Computed values

| compound | symmetry | functional | result |
|---|---|---|---|
| Zr₂Ru₅GeB₂ | P4/mbm | r²SCAN | resistivity times mean free path along worst axis 35.4 ×10⁻¹⁶ Ω m² |
| ordered MgIn₄.₅Ga₀.₅ | P4/mmm | r²SCAN | resistivity times mean free path along worst axis 11.1 ×10⁻¹⁶ Ω m² |
| intermetallic Pd₅ZnIn₄ | P4/mmm | r²SCAN | resistivity times mean free path along worst axis 12.7 ×10⁻¹⁶ Ω m² |
| intermetallic V₃W | Immm | r²SCAN | resistivity times mean free path along worst axis 7.07 ×10⁻¹⁶ Ω m² |
| magnesium iron nickel carbide (MgFe₂NiC) | P4/mmm | r²SCAN | resistivity times mean free path along worst axis 21.8 ×10⁻¹⁶ Ω m² |
| cobalt titanium telluride (CoTi₂Te₄) | C2/m | r²SCAN | resistivity times mean free path along worst axis 75.4 ×10⁻¹⁶ Ω m²; spin polarisation of current 100 % |
| intermetallic Ba₈NiAu₂Zn | P2/m | r²SCAN | resistivity times mean free path along worst axis 46.4 ×10⁻¹⁶ Ω m²; spin polarisation of current -3 % |
| cesium platinum chloride (Cs₆PtCl₂) | Pnnm | r2SCAN+rVV10 | resistivity times mean free path along worst axis 672 ×10⁻¹⁶ Ω m² |
| intermetallic TiNb₂Rh₃ | Cmmm | r²SCAN | resistivity times mean free path along worst axis 23.8 ×10⁻¹⁶ Ω m² |
| CuPd2Te6 | P-31m | r2SCAN+rVV10 | resistivity times mean free path along worst axis 13.6 ×10⁻¹⁶ Ω m² |
| cerium palladium antimonide (Ce₂Pd₉Sb₃) | Cmcm | r²SCAN | resistivity times mean free path along worst axis 26.7 ×10⁻¹⁶ Ω m²; spin polarisation of current 0.0 % |
| intermetallic CuAu₈Al₂ | P1̄ | r²SCAN | resistivity times mean free path along worst axis 16.0 ×10⁻¹⁶ Ω m² |
| Ba3AuBi3 | Imm2 | r2SCAN+rVV10 | resistivity times mean free path along worst axis 672 ×10⁻¹⁶ Ω m² |
| intermetallic Sr₂IrPd₃Sn₄ | P4̄m2 | r²SCAN | resistivity times mean free path along worst axis 52.0 ×10⁻¹⁶ Ω m² |
| Zr3Ta | Pmmn | r²SCAN | resistivity times mean free path along worst axis 13.9 ×10⁻¹⁶ Ω m² |
| intermetallic BaNiRhSn₂ | I4̄m2 | r²SCAN | resistivity times mean free path along worst axis 25.5 ×10⁻¹⁶ Ω m² |